HfZrO4 (space group Pc), interstitial H next to interstitial H, polar orthorhombic phase, Hf and Zr in alternate (001) planes, charge -2, atom: O with 2 Hf at 2.05 to 2.44 Å, 2 Zr at 2.09 to 2.33 Å and 2 O at 2.45 to 2.50 Å, 2.2 Å from the defect by HSE06 ΔSCF on r2SCAN geometries (remark: such values missed their lab check) -> O 1s binding energy shift with respect to the corresponding site in the pristine bulk -0.47 eV, O 1s core-level binding energy shift relative to the average over O sites in the perfect crystal -0.71 eV